First-principles data

tetragonal BiAgF$_4$ in I4$_1$/amd / DFT (r2SCAN) / enthalpy of formation: -2.12 eV/atom
trigonal AlSc$_2$N$_3$ in P3m1, non-spin-polarized / DFT (r2SCAN) / enthalpy of formation: -1.92 eV/atom
trigonal Sn$_4$Si in P3 / DFT (r2SCAN) / enthalpy of formation: 0.07 eV/atom
Ta10Pt18B9 in P-3m1, no spin / DFT (r2SCAN) / enthalpy of formation: -0.60 eV/atom
orthorhombic CoMgTe$_3$ in Pmn2$_1$ / r2SCAN+rVV10 / enthalpy of formation: -0.47 eV/atom
orthorhombic Al$_2$ScN$_3$ in Pnma / DFT (r2SCAN) / enthalpy of formation: -1.54 eV/atom
hexagonal Zr$_3$O in P6$_3$/mmc / DFT (r2SCAN) / enthalpy of formation: -1.36 eV/atom
trigonal In$_{13}$P$_{11}$S$_3$ in P3 / DFT (r2SCAN) / enthalpy of formation: -0.43 eV/atom
triclinic TaAl$_2$CaS$_6$ in P$\bar{1}$ / DFT (r2SCAN) / enthalpy of formation: -1.42 eV/atom
MnTiIrO6 in P312 / r2SCAN+U / enthalpy of formation: -1.94 eV/atom
ScPS4 in P21/c / DFT (r2SCAN) / enthalpy of formation: -1.07 eV/atom
MnP-type CoAs / r2SCAN+rVV10 / enthalpy of formation: -0.22 eV/atom; vs lab value: formation enthalpy = -40.6 kJ/mol (298.15 K)